DFT results

At the PBEsol level, Al4AsSb3 in R3m shows a formation energy of -0.16 eV per atom.
At the PBEsol level, Hf3Ti2O10 in I4/mmm shows a formation energy of -3.31 eV per atom.
According to optB86b-vdW, LiAc4HgGe2 in R-3m, rhombohedral (remark: doubtful: it includes the strain energy of another functional's geometry) has a formation energy of -0.44 eV per atom.
At the PBE+U level, CoNi3Ge2O8 in Pmc2_1, orthorhombic shows a formation energy of -1.65 eV per atom.
At the PBE level, ordered MoSe0.75Te1.25 in P3m1, trigonal (remark: doubtful: it includes the strain energy of another functional's geometry) shows a formation energy of -0.37 eV per atom.
At the PBE level, Ga2AsSb in P-4m2 shows a formation energy of -0.23 eV per atom.
At the PET-OMat-S (machine-learned potential) level, ordered Al0.5In0.5N in R-3m, rhombohedral shows a formation energy of -0.36 eV per atom.
According to r2SCAN+D3(BJ), GaN (gallium(III) nitride) in P6_3/mmc, hexagonal (remark: doubtful: it includes the strain energy of another functional's geometry) has a formation energy of -0.12 eV per atom. Measurements on GaN (P63mc) find a formation enthalpy of -37.7 kcal/mol (standard heat of formation extracted from N2 equilibrium pressure curve, equilibrium N2 pressure).
At the PBEsol level, CoPd in P6_3/mmc, hexagonal shows a formation energy of 0.11 eV per atom.
According to PBE, CsMoIn2F6 in Fm-3m, cubic has a formation energy of -2.03 eV per atom.
At the PBE level, SrCr2Sn3 in P2_12_12, orthorhombic shows a formation energy of 0.19 eV per atom.
According to PBE, CrFe3O6 in R3, rhombohedral has a formation energy of -1.42 eV per atom.